1. Mo-on-Mo(110) thermal ALD (precursor: Mo(N(CH3)2)4, reactant: Si2H6), doses: 10 Pa for 2 s then 100 Pa for 10 s, with 5 s purges: a mean-field microkinetic model on optB88-vdW//rev-vdW-DF2 (worse than guessing on published processes) (remark: this model missed its lab check; the model has no sink for the precursor's carbon, so any that stays limits growth; saturation is unsure, as dense layers rebuild the surface; no growth of Mo, with solid SiC favoured; that may be false, as this functional puts deposition too far uphill) net Mo growth per cycle (100 °C) 0.00 atoms/nm²